DFT results

1. Sr2Cu2TeO6Br2 (No. 14), for T = 600 K: r2SCAN meta-GGA κph 0.85 W/(m K), phonon thermal conductivity of the isotopically pure crystal 0.85 W/(m K), κ_lat (grain size 100 nm) 0.79 W/(m K), lattice component of thermal diffusivity 0.39 mm²/s, CV 2.20 MJ/(m³ K), heat-capacity-weighted anharmonic phonon linewidth as a percentage of frequency 6.7
2. CsHBrCl (No. 46): r2SCAN+rVV10 constant-volume specific heat capacity at 298 K 0.324 kJ/(kg K)
3. BaNb7O9 (No. 123), for T = 300 K: r2SCAN meta-GGA frequency ω at which the normalized cumulative κL reaches 50% 132 cm^-1, frequency ω at which the normalized cumulative κL reaches 90% 302 cm^-1
4. RbMoO(PO4)Cl (No. 129): r2SCAN+U cell volume per atom 17.6 A^3/atom
5. Y2HfO5 (C2/c): HSE06 hybrid DFT ε_inf 3.72, refr. index 1.93, birefringence magnitude 0.070, reflectivity below the band gap 0.100, electronic polarizability 12.8 Å³ per formula unit
6. BaCaZnF6 (No. 74): r2SCAN meta-GGA ε_inf 2.32, vibrational part of the static dielectric constant 11.9, refr. index 1.52, birefringence magnitude 0.032, reflectivity below the band gap 0.043, electronic polarizability 9.60 Å³ per formula unit
7. Sr2LaF7 (No. 156): r2SCAN meta-GGA highest longitudinal-optic (LO) polar mode frequency 447 cm^-1
8. AgIn5Se8 (No. 111), for T = 300 K: r2SCAN+rVV10 single-grain lattice thermal conductivity κl (a axis, 100 nm grain) 1.7 W/(m K), lattice thermal conductivity along the b axis within a single 100 nm grain 1.7 W/(m K), intragrain lattice thermal conductivity along c for a grain size of 100 nm 0.51 W/(m K)